First-principles data

compound, space group, system, theory, remark, net magnetic moment [μB/atom]
Pd2Pt3Co2, "C2/m, no. 12", spins alternating (010) planes, DFT (PBEsol), -, 0.00
VBiCl6, "R-3, no. 148", "+2% uniaxial strain along [0001], other dimensions held", BEEF-vdW, -, 0.25
NiRuCo4, "P-6m2, no. 187", -, MS-B86bl, -, 1.20
Co4Rh, I4/m, at 8 GPa, DFT (PBEsol), -, 1.42
VSeS, "Pm, no. 6", spins alternating (001) planes, rev-vdW-DF2, -, 0.11
Ni7Pd2Fe2Mn, "Pmm2, no. 25", "+3% biaxial strain in the (001) plane, other dimensions held", DFT (PBEsol), -, 1.21
Cu4FeHf, "F-43m, no. 216", -, BLYP, -, 0.29
AlNiAuMn, "Pmmm, no. 47", on the lattice of MnRhNiAl, HISS, doubtful: it relaxed to a cell whose proportions differ from the given one's by over 8%, 1.25
ordered MnS0.5Se0.5, "I41/amd, no. 141", -, PBEsol+SOC, not the ground state, 2.35
PdNiCo2, "P4/nmm, no. 129", -, HISS, -, 1.29
PdPt2Fe, "Pmmm, no. 47", -, HISS, -, 1.15
elpasolite CrKCs2F6, -, -, PBEsol+SOC, -, 0.30